First-principles data

compound & symmetry & case & functional & remark & result & observed \\
\hline
orthorhombic Np$_2$KTe$_6$ & Immm, No. 71 & - & vdW-DF2 & doubtful: the k-mesh, or the interpolation on it, may be too coarse & largest local magnetic moment (spin contribution) 3.391 μ_B & - \\
Co5Al6 & Immm & +1.6% uniaxial strain along [100], other dimensions held & GGA-PBEsol & - & mean density of states in a window of roughly ±0.4 eV centred on E$_F$ 0.468 states/eV per atom; strain energy per atom 3.142 meV per atom; σ$_{uniaxial}$ (tensile > 0) 5.125 GPa & - \\
orthorhombic NiPd$_2$Fe$_8$Mn & Pmm2, No. 25 & - & HSE & - & magnetic moment per atom 2.5 μB per atom & - \\
monoclinic Rh$_2$CrTe$_4$ & C2/m, No. 12 & under biaxial strain of -1% in the (100) plane & SevenNet-0 (machine-learned potential) & - & volume 23 Å³/atom & - \\
orthorhombic SrCs$_2$ClI$_3$ & Immm, No. 71 & - & HSE & - & calculated E$_g$ 4.9 eV & - \\
SrMg2Pt4Si4 & I-42m & at 5 GPa & GGA-PBEsol & - & mean density of states in a window of roughly ±0.4 eV centred on E$_F$ 0.280 states/eV per atom & - \\
tetragonal TaZnAgO$_4$ & I-4, No. 82 & - & r2SCAN50 & - & calculated smallest direct gap 7.600 eV & - \\
trigonal Cd$_4$BeMgSe$_6$ & P3m1, No. 156 & - & r²SCAN & - & volume 27 Å³/atom & - \\
tetragonal Bi$_2$Sc$_2$K$_2$S & I4/mmm, No. 139 & - & r²SCAN & doubtful: it includes the strain energy of another functional's geometry & ΔE$_f$ -1.2 eV atom⁻¹ & - \\
Pt2Ge2TeSe & P21 & -2% uniaxial strain along [010] & HSE & - & a 6.177 angstrom; b 6.031 angstrom; c lattice constant 6.178 angstrom; ρ$_{calc}$ 10.71 g cm⁻³; mean NN distance 2.504 angstrom; shortest bond length from Te to its first coordination sphere 2.603 angstrom & - \\
rhombohedral Ni$_3$IrHf$_4$ & R-3m, No. 166 & - & MACE-MPA-0 (machine-learned potential) & - & volume 17 Å³/atom & - \\
gray As & R-3m, No. 166 & under biaxial strain of +1.2% in the (0001) plane & r2SCAN+D3(BJ) & - & calculated E$_g$ 0.0 eV & unstrained As (amorphous): band gap = 1.18 eV (300 K) \\